crystal	symmetry	functional	remark	ΔH_mix relative to LaAlO3 (Pm-3m) and YAlO3 (Pm-3m) [meV atom⁻¹]
cubic La3YAl4O12	#229	LDA	doubtful: it includes the strain energy of another functional's geometry	3.208
cubic LaY3Al4O12	#229	PBEsol	doubtful: the cell and its end members may not have kept one structure	2.715